Calculated properties

cleavage of HI* to H* + I* on Rh(111) with a preadsorbed Cl adlayer of areal density 7.0 nm⁻², lateral cell area: 1.01 nm² by rev-vdW-DF2 (remark: this method missed its lab check on clean surfaces' barriers) → activation energy of the reverse reaction from the separately adsorbed products 1.11 eV
the reaction Si2H6* → SiH3SiH2* + H* on Si-terminated CoSi2(111) precovered with 3.6 CO per nm², 1.12 nm² cell by rev-vdW-DF2 (remark: this method missed its lab check on clean surfaces' barriers; an adsorbed state may be short-lived) → activation energy of the reverse reaction from the separately adsorbed products 1.10 eV